compound  system  method  remark  result
2×1-reconstructed Si(100) slab with both atoms of every dimer singly Br-terminated  Mo atom (in Cl2MoO2; bonded to 2 O and 2 Cl, and to Br of the surface) of reacted MoO2Cl2 (turned into BrCl2MoO2 (with Br from the slab, on Si)), θ = 0.85 nm⁻²  PBEsol ΔSCF on r²SCAN+rVV10 geometries  not checked against measurements; other products may be lower; less sure, as electrons probably drifted into a level that the hole pulls down; less sure for a transition metal in a compound  Mo 3d5/2 XPS chemical shift vs. Mo bonded to 2 O and 2 Cl in MoO₂Cl₂ vapor -2.95 eV
clean Ta(110) surface  Mo atom (bonded to 5 Cl, and to 4 Ta of the surface) of intact adsorbed MoCl5, θ = 0.81 nm⁻²  RPBE ΔSCF on r²SCAN+rVV10 geometries  not checked against measurements; at best metastable, as a reacted form is lower; less sure for a transition metal in a compound  vacuum-referenced Mo 3d5/2 binding-energy shift from Mo bonded to 6 C in gas-phase molybdenum hexacarbonyl (using the adsorbate-free surface's work function) -2.40 eV